Relaxed structures from a DFT study of Os on Ag's site at the 1/2⟨110⟩ edge dislocation in Ag (Fm-3m)

They can include metastable forms and reference structures, such as a clean host or a free molecule. Learned potentials proposed many of the starting structures, and made any amorphous part.

The defect in the dipole's cell (Ag743Os), relaxed in PBEsol with the first 500 atoms held:
744
Lattice="44.7243 0 0 0.0742 28.0606 2.4825 0 0 9.93" pbc="T T T"
Ag 2.851 1.278 0.74
Ag 17.828 1.309 0.727
Ag 5.831 1.37 0.713
Ag 8.823 1.406 0.7
Ag 11.834 1.407 0.698
Ag 14.84 1.382 0.706
Ag 21.371 8.113 0.733
Ag 26.768 0.944 0.816
Ag 29.738 0.881 0.825
Ag 32.713 0.858 0.827
Ag 35.686 0.871 0.828
Ag 38.652 0.923 0.821
Ag 41.619 1.02 0.801
Ag 23.794 1.052 0.793
Ag 44.594 1.149 0.772
Ag 20.813 1.187 0.76
Ag 2.205 8.219 0.763
Ag 18.615 8.267 0.823
Ag 4.942 8.344 0.886
Ag 15.89 8.344 0.969
Ag 7.666 8.354 1.034
Ag 10.408 8.318 1.119
Ag 13.159 8.323 1.093
Ag 7.291 3.689 1.427
Ag 10.323 3.689 1.405
Ag 13.361 3.683 1.412
Ag 16.388 3.652 1.448
Ag 22.384 3.413 1.539
Ag 1.283 3.509 1.516
Ag 19.396 3.549 1.497
Ag 4.277 3.631 1.471
Ag 39.812 10.262 1.542
Ag 28.304 3.215 1.581
Ag 31.247 3.175 1.585
Ag 34.188 3.17 1.587
Ag 37.128 3.201 1.586
Ag 25.353 3.294 1.567
Ag 40.073 3.27 1.574
Ag 43.03 3.377 1.551
Ag 42.62 10.367 1.566
Ag 0.684 10.513 1.605
Ag 3.462 10.659 1.667
Ag 6.243 10.733 1.748
Ag 17.342 10.686 1.708
Ag 42.49 17.479 1.653
Ag 0.55 17.631 1.697
Ag 3.353 17.748 1.724
Ag 6.171 17.817 1.743
Ag 14.646 17.824 1.748
Ag 9.02 10.729 1.817
Ag 11.79 10.718 1.832
Ag 14.562 10.723 1.789
Ag 8.997 17.844 1.758
Ag 11.822 17.844 1.761
Ag 8.808 5.973 2.09
Ag 11.844 5.965 2.076
Ag 14.892 5.957 2.115
Ag 17.975 5.896 2.209
Ag 5.738 5.956 2.161
Ag 41.464 5.625 2.344
Ag 23.972 5.651 2.331
Ag 44.409 5.737 2.311
Ag 21.005 5.773 2.288
Ag 2.676 5.865 2.253
Ag 29.819 5.511 2.363
Ag 32.726 5.492 2.366
Ag 35.631 5.503 2.367
Ag 38.542 5.545 2.361
Ag 26.904 5.562 2.354
Ag 41.173 12.672 2.41
Ag 43.964 12.809 2.443
Ag 7.437 27.154 2.445
Ag 10.408 27.176 2.444
Ag 13.383 27.163 2.445
Ag 2.026 12.96 2.481
Ag 4.818 13.067 2.527
Ag 40.976 19.775 2.482
Ag 40.269 26.726 2.541
Ag 43.249 26.849 2.509
Ag 22.306 26.885 2.501
Ag 1.503 26.981 2.479
Ag 19.326 27.015 2.471
Ag 4.472 27.089 2.455
Ag 16.354 27.112 2.452
Ag 7.614 13.105 2.576
Ag 10.404 13.104 2.605
Ag 13.193 13.098 2.594
Ag 15.985 13.076 2.55
Ag 43.745 19.926 2.555
Ag 1.839 20.052 2.575
Ag 4.688 20.14 2.578
Ag 7.549 20.188 2.581
Ag 10.413 20.203 2.584
Ag 13.275 20.193 2.583
Ag 16.134 20.155 2.579
Ag 37.287 26.649 2.564
Ag 1.36 1.215 3.238
Ag 4.34 1.331 3.207
Ag 19.32 1.252 3.226
Ag 7.325 1.394 3.187
Ag 10.328 1.41 3.181
Ag 13.339 1.399 3.183
Ag 16.335 1.353 3.197
Ag 37.033 7.854 3.174
Ag 39.893 7.911 3.177
Ag 42.737 8.008 3.181
Ag 0.821 8.142 3.21
Ag 28.253 0.907 3.305
Ag 31.225 0.865 3.309
Ag 34.2 0.86 3.31
Ag 37.169 0.891 3.308
Ag 25.282 0.993 3.289
Ag 40.134 0.966 3.295
Ag 22.304 1.118 3.26
Ag 43.105 1.082 3.269
Ag 19.987 8.192 3.252
Ag 3.578 8.291 3.299
Ag 42.539 15.107 3.282
Ag 0.601 15.26 3.319
Ag 17.251 8.322 3.375
Ag 6.304 8.363 3.445
Ag 3.395 15.386 3.351
Ag 6.198 15.457 3.383
Ag 9.004 15.478 3.409
Ag 11.808 15.476 3.415
Ag 14.612 15.46 3.395
Ag 0.195 22.325 3.434
Ag 3.134 22.431 3.405
Ag 6.052 22.502 3.391
Ag 8.961 22.537 3.387
Ag 11.866 22.54 3.388
Ag 14.774 22.515 3.392
Ag 17.692 22.455 3.404
Ag 14.527 8.338 3.522
Ag 41.941 22.197 3.485
Ag 9.034 8.334 3.572
Ag 11.785 8.315 3.603
Ag 5.781 3.67 3.93
Ag 8.806 3.692 3.894
Ag 11.843 3.686 3.887
Ag 14.876 3.675 3.91
Ag 23.871 3.349 4.037
Ag 41.549 3.32 4.047
Ag 44.516 3.442 4.017
Ag 20.892 3.481 4.002
Ag 2.778 3.575 3.977
Ag 17.894 3.609 3.955
Ag 38.402 10.228 4.015
Ag 41.218 10.309 4.035
Ag 26.83 3.249 4.058
Ag 29.776 3.19 4.066
Ag 32.718 3.168 4.068
Ag 35.658 3.181 4.069
Ag 38.599 3.23 4.064
Ag 44.016 10.436 4.065
Ag 2.073 10.59 4.115
Ag 41.101 17.405 4.104
Ag 18.733 10.634 4.151
Ag 4.852 10.708 4.189
Ag 15.952 10.715 4.233
Ag 43.88 17.557 4.16
Ag 1.949 17.695 4.195
Ag 4.76 17.789 4.216
Ag 7.584 17.835 4.234
Ag 10.41 17.846 4.244
Ag 13.234 17.837 4.239
Ag 16.056 17.802 4.22
Ag 43.327 24.556 4.23
Ag 1.575 24.684 4.197
Ag 19.252 24.716 4.192
Ag 4.529 24.784 4.176
Ag 7.472 24.844 4.168
Ag 16.298 24.805 4.175
Ag 10.412 24.866 4.168
Ag 13.353 24.854 4.169
Ag 7.633 10.738 4.27
Ag 10.406 10.721 4.314
Ag 13.175 10.72 4.3
Ag 40.337 24.427 4.273
Ag 16.433 5.937 4.64
Ag 7.278 5.972 4.6
Ag 10.327 5.968 4.559
Ag 13.363 5.963 4.571
Ag 19.499 5.839 4.736
Ag 4.199 5.92 4.693
Ag 28.363 5.532 4.842
Ag 31.273 5.498 4.847
Ag 34.178 5.494 4.849
Ag 37.086 5.52 4.848
Ag 25.441 5.602 4.827
Ag 40.001 5.581 4.837
Ag 22.495 5.708 4.795
Ag 42.932 5.678 4.812
Ag 1.173 5.801 4.769
Ag 39.773 12.623 4.877
Ag 42.57 12.736 4.909
Ag 0.633 12.886 4.944
Ag 2.988 27.04 4.948
Ag 5.954 27.127 4.931
Ag 14.869 27.143 4.93
Ag 17.839 27.069 4.942
Ag 8.922 27.17 4.926
Ag 11.896 27.174 4.927
Ag 3.421 13.022 4.986
Ag 17.383 13.045 5.007
Ag 6.216 13.094 5.035
Ag 42.354 19.851 5.01
Ag 38.779 26.68 5.037
Ag 41.759 26.784 5.008
Ag 44.739 26.916 4.976
Ag 20.815 26.952 4.968
Ag 9.01 13.107 5.078
Ag 11.798 13.101 5.087
Ag 14.588 13.092 5.058
Ag 0.425 19.994 5.052
Ag 3.261 20.101 5.06
Ag 6.118 20.168 5.062
Ag 8.981 20.199 5.065
Ag 11.844 20.201 5.067
Ag 14.705 20.178 5.064
Ag 35.791 26.632 5.053
Ag 44.594 1.149 5.736
Ag 20.813 1.187 5.725
Ag 2.851 1.278 5.705
Ag 17.828 1.309 5.692
Ag 5.831 1.37 5.678
Ag 8.823 1.406 5.665
Ag 11.834 1.407 5.663
Ag 14.84 1.382 5.671
Ag 35.602 7.84 5.655
Ag 38.464 7.878 5.658
Ag 41.318 7.954 5.66
Ag 21.371 8.113 5.698
Ag 44.147 8.07 5.673
Ag 2.206 8.219 5.728
Ag 41.145 15.039 5.744
Ag 26.768 0.944 5.781
Ag 29.738 0.881 5.79
Ag 32.713 0.858 5.792
Ag 35.686 0.87 5.793
Ag 38.651 0.923 5.786
Ag 41.619 1.02 5.766
Ag 23.794 1.052 5.758
Ag 18.615 8.267 5.788
Ag 43.932 15.184 5.784
Ag 1.997 15.329 5.818
Ag 4.796 15.429 5.849
Ag 4.942 8.344 5.851
Ag 15.89 8.344 5.934
Ag 16.013 15.44 5.86
Ag 7.601 15.472 5.88
Ag 10.407 15.479 5.898
Ag 13.21 15.471 5.89
Ag 43.437 22.262 5.939
Ag 1.668 22.382 5.9
Ag 4.594 22.471 5.879
Ag 7.507 22.523 5.871
Ag 10.414 22.542 5.87
Ag 13.32 22.531 5.872
Ag 16.231 22.489 5.879
Ag 7.666 8.354 5.999
Ag 40.428 22.137 6.005
Ag 10.408 8.318 6.084
Ag 13.159 8.323 6.058
Ag 4.277 3.631 6.436
Ag 7.291 3.689 6.392
Ag 10.324 3.689 6.37
Ag 13.361 3.683 6.378
Ag 16.388 3.652 6.413
Ag 28.304 3.215 6.546
Ag 25.353 3.294 6.532
Ag 40.073 3.27 6.54
Ag 22.384 3.413 6.504
Ag 43.03 3.377 6.516
Ag 1.283 3.509 6.481
Ag 19.396 3.549 6.462
Ag 39.812 10.262 6.507
Ag 42.62 10.367 6.531
Ag 31.247 3.175 6.55
Ag 34.188 3.17 6.552
Ag 37.128 3.201 6.55
Ag 0.684 10.512 6.57
Ag 3.462 10.659 6.632
Ag 42.49 17.479 6.618
Ag 8.942 24.859 6.65
Ag 6.243 10.733 6.713
Ag 17.343 10.687 6.673
Ag 0.55 17.631 6.662
Ag 3.353 17.748 6.689
Ag 6.171 17.817 6.708
Ag 8.997 17.844 6.723
Ag 11.822 17.844 6.725
Ag 14.646 17.824 6.713
Ag 41.834 24.489 6.733
Ag 0.092 24.622 6.695
Ag 3.054 24.738 6.667
Ag 6.001 24.819 6.653
Ag 14.825 24.834 6.654
Ag 17.773 24.765 6.664
Ag 11.883 24.864 6.651
Ag 9.02 10.73 6.781
Ag 11.79 10.718 6.797
Ag 14.563 10.723 6.754
Ag 38.835 24.379 6.779
Ag 11.843 5.965 7.041
Ag 5.738 5.956 7.126
Ag 8.807 5.973 7.055
Ag 14.893 5.957 7.08
Ag 2.676 5.865 7.218
Ag 17.974 5.896 7.174
Ag 29.819 5.511 7.328
Ag 32.726 5.492 7.331
Ag 35.631 5.503 7.332
Ag 38.542 5.546 7.326
Ag 26.904 5.562 7.319
Ag 41.464 5.625 7.309
Ag 23.972 5.651 7.296
Ag 44.409 5.737 7.276
Ag 21.005 5.773 7.252
Ag 41.173 12.673 7.375
Ag 43.964 12.809 7.408
Ag 2.026 12.96 7.446
Ag 40.976 19.775 7.447
Ag 1.503 26.981 7.444
Ag 19.326 27.015 7.436
Ag 4.472 27.089 7.42
Ag 16.354 27.112 7.416
Ag 7.437 27.154 7.41
Ag 10.408 27.176 7.409
Ag 13.383 27.163 7.411
Ag 4.818 13.067 7.492
Ag 7.614 13.105 7.541
Ag 15.985 13.076 7.515
Ag 43.745 19.926 7.52
Ag 1.839 20.052 7.54
Ag 4.688 20.14 7.543
Ag 7.549 20.188 7.546
Ag 10.413 20.203 7.549
Ag 13.275 20.193 7.548
Ag 16.134 20.155 7.544
Ag 37.287 26.649 7.529
Ag 40.269 26.726 7.506
Ag 43.249 26.849 7.474
Ag 22.306 26.885 7.466
Ag 10.404 13.104 7.57
Ag 13.192 13.098 7.559
Ag 10.327 1.41 8.146
Ag 13.339 1.398 8.148
Ag 37.033 7.854 8.139
Ag 39.893 7.911 8.141
Ag 42.737 8.008 8.146
Ag 22.304 1.118 8.225
Ag 43.105 1.082 8.234
Ag 1.36 1.215 8.203
Ag 4.34 1.331 8.172
Ag 19.32 1.252 8.191
Ag 7.325 1.394 8.152
Ag 16.335 1.353 8.162
Ag 0.821 8.142 8.175
Ag 19.987 8.192 8.217
Ag 42.539 15.107 8.247
Ag 28.253 0.907 8.27
Ag 31.225 0.865 8.274
Ag 34.2 0.86 8.275
Ag 37.169 0.891 8.273
Ag 25.282 0.993 8.254
Ag 40.134 0.966 8.26
Ag 3.578 8.291 8.264
Ag 17.251 8.322 8.34
Ag 0.601 15.26 8.284
Ag 3.395 15.386 8.316
Ag 6.198 15.457 8.348
Ag 6.304 8.363 8.41
Ag 9.004 15.478 8.374
Ag 11.808 15.476 8.38
Ag 14.612 15.46 8.36
Ag 41.941 22.198 8.45
Ag 0.196 22.325 8.399
Ag 3.134 22.43 8.37
Ag 6.052 22.502 8.356
Ag 8.961 22.537 8.352
Ag 11.866 22.54 8.353
Ag 14.774 22.515 8.357
Ag 17.692 22.455 8.369
Ag 9.034 8.333 8.537
Ag 14.527 8.338 8.487
Ag 11.785 8.315 8.568
Ag 2.778 3.575 8.942
Ag 17.894 3.609 8.92
Ag 5.782 3.67 8.895
Ag 8.805 3.692 8.86
Ag 11.843 3.686 8.852
Ag 14.877 3.675 8.874
Ag 26.83 3.249 9.023
Ag 29.776 3.19 9.031
Ag 32.718 3.168 9.033
Ag 35.658 3.181 9.034
Ag 38.599 3.23 9.029
Ag 23.871 3.349 9.002
Ag 41.55 3.319 9.012
Ag 44.516 3.442 8.982
Ag 20.893 3.481 8.967
Ag 38.402 10.228 8.98
Ag 41.218 10.309 9
Ag 44.016 10.436 9.03
Ag 2.073 10.59 9.08
Ag 18.732 10.634 9.116
Ag 41.101 17.405 9.068
Ag 43.88 17.557 9.124
Ag 4.529 24.783 9.141
Ag 7.472 24.844 9.133
Ag 16.298 24.805 9.14
Ag 10.413 24.866 9.133
Ag 13.353 24.854 9.134
Ag 4.852 10.708 9.154
Ag 7.633 10.737 9.235
Ag 15.952 10.715 9.198
Ag 1.949 17.695 9.159
Ag 4.761 17.789 9.18
Ag 7.584 17.835 9.198
Ag 10.41 17.847 9.208
Ag 13.234 17.837 9.203
Ag 16.056 17.802 9.184
Ag 40.337 24.427 9.238
Ag 43.327 24.556 9.195
Ag 1.575 24.684 9.162
Ag 19.252 24.716 9.157
Ag 10.405 10.721 9.279
Ag 13.175 10.721 9.265
Ag 10.328 5.968 9.524
Ag 13.363 5.963 9.535
Ag 16.434 5.937 9.606
Ag 7.278 5.973 9.566
Ag 1.173 5.801 9.734
Ag 19.5 5.839 9.701
Ag 4.199 5.92 9.658
Ag 28.363 5.532 9.807
Ag 31.273 5.498 9.812
Ag 34.178 5.494 9.814
Ag 37.086 5.52 9.813
Ag 25.441 5.602 9.792
Ag 40.001 5.581 9.802
Ag 22.495 5.708 9.76
Ag 42.932 5.678 9.777
Ag 39.773 12.623 9.842
Ag 42.57 12.736 9.874
Ag 0.633 12.886 9.909
Ag 44.739 26.916 9.94
Ag 2.988 27.04 9.912
Ag 20.815 26.952 9.932
Ag 5.954 27.127 9.895
Ag 14.869 27.143 9.894
Ag 17.839 27.069 9.906
Ag 8.921 27.17 9.89
Ag 11.896 27.174 9.892
Ag 3.421 13.022 9.951
Ag 17.383 13.045 9.972
Ag 6.216 13.094 10
Ag 9.01 13.106 10.043
Ag 14.588 13.092 10.023
Ag 42.354 19.851 9.974
Ag 0.425 19.994 10.016
Ag 3.261 20.101 10.024
Ag 6.118 20.168 10.026
Ag 8.981 20.199 10.029
Ag 11.844 20.201 10.031
Ag 14.705 20.178 10.028
Ag 35.791 26.632 10.017
Ag 38.779 26.68 10.001
Ag 41.759 26.784 9.972
Ag 11.798 13.101 10.052
Ag 35.602 7.84 10.62
Ag 38.464 7.878 10.623
Ag 41.318 7.954 10.625
Ag 44.147 8.07 10.638
Ag 41.145 15.039 10.708
Ag 43.932 15.184 10.748
Ag 1.997 15.329 10.782
Ag 4.796 15.429 10.813
Ag 16.014 15.439 10.824
Ag 7.601 15.472 10.844
Ag 4.595 22.471 10.843
Ag 7.507 22.523 10.835
Ag 10.414 22.542 10.834
Ag 13.32 22.531 10.836
Ag 16.231 22.489 10.843
Ag 10.406 15.479 10.862
Ag 13.21 15.471 10.854
Ag 43.437 22.262 10.903
Ag 1.668 22.382 10.864
Ag 40.428 22.137 10.969
Ag 3.054 24.739 11.631
Ag 6.002 24.819 11.617
Ag 14.825 24.834 11.618
Ag 17.773 24.765 11.628
Ag 8.943 24.859 11.614
Ag 11.883 24.864 11.615
Ag 38.835 24.379 11.743
Ag 41.834 24.489 11.697
Ag 0.092 24.622 11.659
Ag 28.517 10.229 1.526
Ag 31.338 10.198 1.511
Ag 34.165 10.188 1.511
Ag 36.991 10.206 1.524
Ag 25.704 10.295 1.551
Ag 22.903 10.408 1.585
Ag 20.121 10.562 1.635
Ag 39.713 17.345 1.584
Ag 25.857 17.372 1.583
Ag 23.068 17.517 1.654
Ag 20.274 17.665 1.699
Ag 17.465 17.768 1.726
Ag 30.026 19.66 2.22
Ag 32.771 19.717 2.153
Ag 35.518 19.69 2.205
Ag 29.957 12.58 2.349
Ag 32.762 12.555 2.336
Ag 38.246 19.675 2.343
Ag 27.156 12.625 2.382
Ag 35.567 12.557 2.35
Ag 38.372 12.588 2.378
Ag 24.356 12.707 2.42
Ag 27.323 19.657 2.356
Ag 21.567 12.854 2.459
Ag 18.779 12.996 2.5
Ag 24.592 19.81 2.489
Ag 25.292 26.752 2.533
Ag 21.812 19.959 2.553
Ag 18.988 20.079 2.572
Ag 31.272 26.626 2.572
Ag 34.288 26.625 2.573
Ag 28.275 26.661 2.563
Ag 31.307 7.839 3.169
Ag 34.171 7.832 3.171
Ag 25.596 7.936 3.178
Ag 28.447 7.871 3.172
Ag 22.768 8.042 3.195
Ag 31.383 14.927 3.157
Ag 34.164 14.929 3.151
Ag 36.954 14.932 3.188
Ag 25.783 15.009 3.246
Ag 28.586 14.985 3.165
Ag 39.75 14.985 3.238
Ag 23 15.149 3.288
Ag 20.213 15.298 3.325
Ag 17.415 15.407 3.36
Ag 20.63 22.356 3.429
Ag 23.603 22.229 3.477
Ag 26.644 22.096 3.554
Ag 29.735 22.059 3.649
Ag 38.894 22.092 3.571
Ag 32.77 22.064 3.683
Ag 35.813 22.06 3.654
Ag 29.996 17.317 3.928
Ag 32.768 17.315 3.92
Ag 29.927 10.209 3.999
Ag 32.753 10.187 3.991
Ag 35.578 10.194 3.999
Ag 24.3 10.341 4.049
Ag 27.109 10.255 4.019
Ag 27.242 17.332 4.001
Ag 35.539 17.3 3.95
Ag 38.32 17.309 4.024
Ag 21.511 10.484 4.09
Ag 24.457 17.438 4.103
Ag 21.673 17.594 4.161
Ag 18.873 17.722 4.195
Ag 22.225 24.589 4.223
Ag 31.254 24.347 4.349
Ag 34.294 24.341 4.347
Ag 28.225 24.355 4.315
Ag 37.326 24.351 4.318
Ag 25.218 24.455 4.264
Ag 34.151 19.709 4.649
Ag 31.401 19.713 4.655
Ag 36.887 19.675 4.75
Ag 28.556 12.6 4.839
Ag 31.36 12.561 4.822
Ag 34.163 12.556 4.823
Ag 36.969 12.568 4.845
Ag 28.669 19.69 4.781
Ag 25.754 12.652 4.884
Ag 22.962 12.778 4.922
Ag 25.951 19.732 4.919
Ag 39.61 19.71 4.901
Ag 20.174 12.931 4.961
Ag 23.202 19.885 5.01
Ag 20.402 20.025 5.048
Ag 26.784 26.701 5.031
Ag 23.798 26.816 5.001
Ag 17.563 20.121 5.058
Ag 29.77 26.64 5.051
Ag 32.781 26.624 5.058
Ag 29.979 14.944 5.639
Ag 32.768 14.932 5.631
Ag 35.557 14.927 5.65
Ag 29.876 7.849 5.652
Ag 32.738 7.832 5.653
Ag 27.02 7.896 5.657
Ag 24.177 7.983 5.667
Ag 27.186 14.978 5.689
Ag 38.352 14.95 5.696
Ag 24.395 15.075 5.75
Ag 21.607 15.225 5.791
Ag 18.815 15.36 5.825
Ag 22.111 22.295 5.933
Ag 19.157 22.41 5.896
Ag 25.118 22.167 5.995
Ag 28.187 22.081 6.097
Ag 37.351 22.067 6.101
Ag 31.247 22.064 6.162
Ag 34.291 22.064 6.158
Ag 31.38 17.312 6.413
Ag 34.152 17.309 6.411
Ag 28.517 10.225 6.489
Ag 31.339 10.195 6.476
Ag 34.164 10.189 6.476
Ag 36.991 10.206 6.489
Ag 25.703 10.292 6.516
Ag 28.615 17.312 6.472
Ag 36.929 17.297 6.465
Ag 39.711 17.345 6.549
Ag 22.904 10.409 6.55
Ag 20.122 10.562 6.6
Ag 25.846 17.374 6.553
Ag 23.065 17.517 6.62
Ag 20.274 17.664 6.662
Ag 17.467 17.768 6.691
Ag 23.719 24.52 6.725
Ag 20.735 24.656 6.688
Ag 32.772 24.341 6.834
Ag 35.813 24.343 6.819
Ag 26.718 24.405 6.773
Ag 29.736 24.351 6.819
Ag 32.776 19.717 7.118
Ag 30.033 19.69 7.191
Ag 35.523 19.693 7.17
Ag 27.154 12.613 7.346
Ag 29.957 12.57 7.312
Ag 32.76 12.557 7.304
Ag 35.565 12.558 7.314
Ag 38.371 12.588 7.344
Ag 27.314 19.695 7.339
Ag 38.248 19.676 7.309
Ag 24.358 12.709 7.388
Ag 21.569 12.855 7.423
Ag 18.78 12.996 7.466
Ag 24.58 19.808 7.452
Ag 21.807 19.96 7.518
Ag 18.985 20.079 7.537
Ag 31.274 26.628 7.538
Ag 34.286 26.622 7.538
Ag 28.275 26.664 7.528
Ag 25.29 26.756 7.499
Ag 31.306 7.839 8.134
Ag 34.17 7.834 8.135
Ag 25.596 7.936 8.143
Ag 28.447 7.87 8.137
Ag 28.583 14.942 8.14
Ag 31.371 14.935 8.115
Ag 34.16 14.929 8.117
Ag 22.768 8.044 8.16
Ag 36.953 14.933 8.154
Ag 25.792 15.017 8.206
Ag 39.749 14.986 8.203
Ag 23.002 15.148 8.252
Ag 20.213 15.298 8.292
Ag 17.416 15.407 8.325
Ag 23.607 22.23 8.443
Ag 20.629 22.357 8.394
Ag 26.645 22.122 8.528
Ag 38.893 22.092 8.536
Ag 29.707 22.053 8.624
Ag 32.767 22.065 8.648
Ag 35.816 22.061 8.621
Ag 29.99 17.299 8.947
Ag 32.766 17.315 8.889
Ag 35.538 17.3 8.913
Ag 29.927 10.209 8.965
Ag 32.751 10.19 8.958
Ag 35.577 10.195 8.964
Ag 24.302 10.345 9.016
Ag 27.109 10.255 8.986
Ag 27.232 17.325 9.018
Ag 38.319 17.309 8.989
Ag 21.511 10.485 9.055
Ag 24.453 17.442 9.073
Ag 21.671 17.595 9.126
Ag 18.873 17.723 9.161
Ag 25.214 24.461 9.233
Ag 22.225 24.59 9.187
Ag 31.25 24.338 9.313
Ag 34.294 24.341 9.312
Ag 28.226 24.363 9.283
Ag 37.328 24.351 9.284
Ag 31.408 19.718 9.614
Ag 34.153 19.709 9.612
Ag 36.887 19.673 9.717
Ag 28.556 12.596 9.813
Ag 31.354 12.573 9.79
Ag 34.161 12.556 9.788
Ag 36.967 12.569 9.81
Ag 28.673 19.639 9.762
Ag 25.761 12.666 9.853
Ag 22.964 12.779 9.887
Ag 20.176 12.931 9.926
Ag 39.61 19.71 9.866
Ag 25.944 19.751 9.875
Ag 23.199 19.887 9.978
Ag 20.401 20.025 10.013
Ag 17.562 20.122 10.024
Ag 29.772 26.639 10.017
Ag 32.779 26.621 10.022
Ag 26.783 26.701 9.999
Ag 23.796 26.819 9.966
Ag 32.738 7.832 10.618
Ag 27.02 7.898 10.622
Ag 29.876 7.851 10.618
Ag 24.178 7.984 10.632
Ag 32.762 14.934 10.595
Ag 35.553 14.928 10.613
Ag 29.969 14.968 10.619
Ag 27.199 15.004 10.666
Ag 38.35 14.95 10.661
Ag 24.399 15.077 10.715
Ag 21.612 15.226 10.755
Ag 18.817 15.36 10.791
Ag 22.108 22.298 10.896
Ag 19.156 22.41 10.862
Ag 25.111 22.173 10.964
Ag 28.185 22.063 11.061
Ag 31.25 22.06 11.13
Ag 34.287 22.062 11.121
Ag 37.35 22.067 11.068
Os 28.616 17.31 11.435
Ag 31.369 17.31 11.38
Ag 34.15 17.309 11.375
Ag 36.93 17.296 11.431
Ag 26.722 24.394 11.739
Ag 23.715 24.524 11.692
Ag 20.734 24.657 11.653
Ag 29.734 24.343 11.782
Ag 32.775 24.345 11.798
Ag 35.812 24.341 11.783
